Calculated properties

Compound & Symmetry & System & Theory & Result \\
\hline
WV$_3$O$_8$ & #65 & +2% biaxial strain in the (001) plane, other dimensions held & PET-OMat-S (machine-learned potential) & E(ε) − E(0) 10.58 meV per atom; average in-plane stress (tensile positive) 7.317 GPa \\
Ni$_2$In$_3$ & #164 & -2.4% uniaxial strain along [0001] & CHGNet 0.3.0 (machine-learned potential) & E(ε) − E(0) 3.244 meV per atom; axial stress under uniaxial loading (tensile positive) -2.389 GPa \\
TaW$_7$ & #12 & +1.6% uniaxial strain along [100] & EAM (force field) & E(ε) − E(0) 4.600 meV per atom; axial stress under uniaxial loading (tensile positive) 5.649 GPa \\
orthorhombic ordered CdSe₀.₂₅Te₀.₂₅S₀.₅ & #38 & (100) in-plane biaxial strain of +1.6%, no out-of-plane cell relaxation & r2SCAN & E(ε) − E(0) 4.474 meV per atom; average in-plane stress (tensile positive) 1.767 GPa \\